DD-PBE0 on HSE06 geometries run on cubic yttria, Ca-N pair (Ca_Y–N_O), charge +2, spin 1, on the Y site with 6 O at a mean 2.28 Å, about C1 symmetry, nucleus: Y with 5 O at 2.16 to 2.31 Å and 1 N at 2.70 Å, 2.7 Å from the atom with the most spin (remark: the isotropic part lacks core polarization) finished: ⁸⁹Y Fermi contact coupling a_iso = -2.69 MHz, anisotropic ⁸⁹Y hyperfine parameter b (A∥ = a + 2b) = -1.03 MHz
HSE06 run on germanium, Y at a substitutional site (Y_Ge), at the measured lattice, charge 0, spin 1/2, about C3v symmetry, nucleus: Y with 10 Ge at 2.69 to 3.58 Å, part of the defect, 3.58 Å from the atom with the most spin (remark: this charge is never the stable one; probably depends on the cell's size; sensitive to the k-mesh; the isotropic part lacks core polarization) finished: ⁸⁹Y Fermi contact coupling a_iso = -50.6 MHz, anisotropic ⁸⁹Y hyperfine parameter b (A∥ = a + 2b) = -1.25 MHz